Computed values

compound	space group	case	theory	remark	result	lab value
AgCuIn4	No. 97	-	vdW-DF-C09	-	D(E) averaged from about 0.2 eV below to about 0.2 eV above EF 0.390 states/eV per atom; Voigt–Reuss–Hill shear modulus 25.27 GPa; E_Hill 67.61 GPa; elastic constant C11 109.7 GPa; elastic constant C12 49.86 GPa; elastic constant C13 46.20 GPa	-
ordered W5Ge0.5Si2.5	No. 42	+3.6% uniaxial deformation along [010]	r2SCAN+rVV10	-	D(E) averaged from about 0.4 eV below to about 0.4 eV above EF 0.526 states/eV per atom	-
Hf2MoN3	No. 164	(0001) biaxial strain, ε∥ = +2.4%, ε⊥ = 0	PET-OMAD-S (machine-learned potential)	-	strain energy per atom 23.93 meV atom⁻¹; average of the two in-plane principal stresses (tension taken as positive) 13.70 GPa	-
2H-gold	-	-	PBEsol+D3(BJ)	without LO-TO splitting	highest Γ-point phonon frequency 161 cm⁻¹	-
tetragonal BaO2	I4/mmm	+1.6% biaxial strain in the (100) plane	MACE-MPA-0 (machine-learned potential)	-	strain energy per atom 3.951 meV atom⁻¹; average of the two in-plane principal stresses (tension taken as positive) 2.214 GPa	-
Y3Sc2Al3N8	No. 8	-	DFT (r2SCAN)	-	crystal density 4.595 g/cc; ⟨dNN⟩ 2.011 Å; unit-cell parameter a 22.28 Å; b lattice parameter 3.240 Å; cell length c 5.506 Å; angle β between the conventional lattice vectors a and c 91.97 degrees	-
10H-zinc monosulfide	No. 186	-1.5% uniaxial deformation along [11-20]	DFT (LDA)	-	me* 0.15 m0	unstrained ZnS (phase not stated): electron mass = 0.28 m_e (at Γ)
Al3NP2	No. 156	(0001) biaxial strain, ε∥ = +3%, ε⊥ = 0	DFT-PBE	without LO-TO splitting	highest Γ-point phonon frequency 641 cm⁻¹	-